* melt-quenched amorphous Te0.62Sb0.2Se0.18: r2SCAN+rVV10 (remark: a learned potential made the glass) density 5.638 g/cm^3, Young's modulus 19.732 GPa, average CN 2.477, mean bond length ⟨d⟩ 2.804 Å, per-atom formation energy 0.017 eV atom⁻¹
* amorphous Al79Sr21 oxide: r2SCAN+rVV10 (remark: a learned potential made the glass) density 3.374 g/cm^3, Young's modulus 107.794 GPa, average cation coordination 4.828, mean bond length ⟨d⟩ 2.035 Å, per-atom formation energy -3.247 eV atom⁻¹
* amorphous Al44Zn30Hf26 oxide: r2SCAN+rVV10 (remark: a learned potential made the glass) density 5.832 g/cm^3, Young's modulus 139.589 GPa, average cation coordination 4.902, mean bond length ⟨d⟩ 1.948 Å, per-atom formation energy -2.975 eV atom⁻¹
* a-Co0.79P0.11Nb0.1: DFT-r2SCAN (remark: a learned potential made the glass) density 8.493 g/cm^3, average CN 12.435, mean bond length ⟨d⟩ 2.544 Å, per-atom formation energy -0.047 eV atom⁻¹
* melt-quenched amorphous Zr0.46Hf0.37Al0.17O1.92: r2SCAN+rVV10 (remark: a learned potential made the glass) density 6.725 g/cm^3, Young's modulus 146.352 GPa, average cation coordination 6.191, mean bond length ⟨d⟩ 2.081 Å, per-atom formation energy -3.618 eV atom⁻¹
* a-Co0.6Ti0.19B0.14Si0.07: DFT-r2SCAN (remark: a learned potential made the glass) density 7.23 g/cm^3
* melt-quenched amorphous Si0.76La0.24O1.88: r2SCAN+rVV10 (remark: a learned potential made the glass) density 3.35 g/cm^3
* a-Fe0.68Co0.22B0.1: DFT-r2SCAN (remark: a learned potential made the glass) density 7.733 g/cm^3, average CN 12.475, mean bond length ⟨d⟩ 2.520 Å, per-atom formation energy 0.060 eV atom⁻¹